Computed values

PtMn3N antiperovskite by HSE (remark: not the ground state) → lowest zone-center optical phonon frequency (negative if imaginary) 115.4 cm-1
Na2KCsS2 (space group P4mm, no. 99) by PET-OMAD-S+D3(BJ) (machine-learned potential) → lowest zone-center optical phonon frequency (negative if imaginary) 75.93 cm-1, directionally averaged lattice thermal conductivity κ_L at 300 K 1.180 W m-1 K-1, in-plane (⊥ c) lattice thermal conductivity at 300 K 1.391 W m-1 K-1, lattice thermal conductivity κ_L along c at 300 K 0.758 W m-1 K-1, orientation-averaged phonon thermal conductivity at 300 K for isotopically pure material 1.181 W m-1 K-1
Cd4MgS2Se3 (space group Imm2, no. 44), +1.5% isotropic strain within the (001) plane by GGA-PBEsol → lowest zone-center optical phonon frequency (negative if imaginary) 36.40 cm-1
YCd2AsO6 (space group R3) by HISS → lowest zone-center optical phonon frequency (negative if imaginary) 86.11 cm-1
InNb4SiC2 (space group P-6m2, no. 187) by GGA-PBEsol → lowest zone-center optical phonon frequency (negative if imaginary) 77.27 cm-1, ρ_ph(300 K) in the ab plane 19.18 micro-ohm cm, phonon-limited electrical resistivity ρ_c at 300 K 74.54 micro-ohm cm, λ_e-ph 0.305, electron MFP at 300 K 7.357 nm
TaAs2 (space group P4/nmm) by PET-OMAD-S (machine-learned potential) → lowest zone-center optical phonon frequency (negative if imaginary) 92.81 cm-1
Sc2CH2 (space group P-3m1), +0.5% biaxial strain in the (0001) plane by r²SCAN → lowest zone-center optical phonon frequency (negative if imaginary) 213.0 cm-1
Hg2Mg2CsAs3 (space group Pmmm, no. 47) by GGA-PBEsol → lowest zone-center optical phonon frequency (negative if imaginary) 29.55 cm-1
Ga4Cu2Fe (space group I4/mmm, no. 139), under biaxial strain of -3% in the (100) plane, other dimensions fixed by HSE → lowest zone-center optical phonon frequency (negative if imaginary) 79.35 cm-1
ordered CaSe0.5Te0.5 (space group P-6m2, no. 187) by LDA → lowest zone-center optical phonon frequency (negative if imaginary) 67.37 cm-1
Al3Ga5TeSe7 (space group P3m1, no. 156), -0.75% isotropic strain within the (0001) plane by r²SCAN+D3(BJ) → lowest zone-center optical phonon frequency (negative if imaginary) 12.26 cm-1
LiRuF6 (space group R-3) by SevenNet-l3i5 (machine-learned potential) → lowest zone-center optical phonon frequency (negative if imaginary) 33.84 cm-1
Zr2Ag3 (space group P4/nmm), +1% biaxial strain in the (100) plane by GGA-PBEsol → lowest zone-center optical phonon frequency (negative if imaginary) 55.71 cm-1
Ag2InBS4 (space group I-4), +3% biaxial strain in the (001) plane by GGA-PBEsol → lowest zone-center optical phonon frequency (negative if imaginary) 24.98 cm-1
TaZrSi (space group I4/mmm, no. 139), +4.5% [001]/[100] shear strain by GGA-PBEsol → lowest zone-center optical phonon frequency (negative if imaginary) 132.2 cm-1
Ti2ZrSe6 (space group R-3, no. 148), under biaxial strain of +4.5% in the (0001) plane, other dimensions fixed by GFN1-xTB (tight binding) (remark: doubtful: it relaxed to a cell whose proportions differ from the given one's by over 8%) → lowest zone-center optical phonon frequency (negative if imaginary) 72.31 cm-1
L21 AlCu2Ti by GGA-PBEsol → lowest zone-center optical phonon frequency (negative if imaginary) 142.6 cm-1
ZnLiKTe2 (space group P3m1, no. 156) by GGA-PBEsol → lowest zone-center optical phonon frequency (negative if imaginary) 49.94 cm-1
Pb2TaCGe2 (space group I-4m2, no. 119) by SevenNet-0 (machine-learned potential) → lowest zone-center optical phonon frequency (negative if imaginary) -53.69 cm-1
AlCsSe2 (space group Ama2, no. 40) by GGA-PBEsol → lowest zone-center optical phonon frequency (negative if imaginary) 21.17 cm-1, ε_∞ (isotropic average) 3.724, n_avg (long-wavelength limit, mean over directions) 1.930
ordered Al1.5In0.5S3 (space group Cm, no. 8), +3% isotropic strain within the (001) plane by r²SCAN+D4 → lowest zone-center optical phonon frequency (negative if imaginary) 62.72 cm-1, ε_∞ (isotropic average) 4.029, n_avg (long-wavelength limit, mean over directions) 2.007
ordered HgSe0.5Te0.5 (space group I-42d, no. 122) by r²SCAN → lowest zone-center optical phonon frequency (negative if imaginary) 14.06 cm-1
TlMgO6Cl (space group P312, no. 149) by r²SCAN → lowest zone-center optical phonon frequency (negative if imaginary) 58.10 cm-1
LuScN2 (space group C2/m) by GGA-PBEsol → lowest zone-center optical phonon frequency (negative if imaginary) 111.5 cm-1